With DFT-HSE06, we obtain for rhombohedral RbVCl6 (rubidium vanadium chloride) [R-3, rhombohedral] a calculated smallest direct gap of 2.033 eV.
Calculations on LiBaInSb2 [I-4m2] with DFT-r2SCAN yield an energy of formation of -0.84 eV per atom.
Calculations on rhombohedral MgHg3ZnTe5 (magnesium mercury zinc telluride) [R3m, rhombohedral] with SOGGA11 yield an energy of formation of -0.44 eV per atom.
Calculations on rhombohedral Ga5As4Sb [R3m, rhombohedral] (at 3 GPa) with DFT-PBEsol yield a volume of 22.8 Å³ per atom.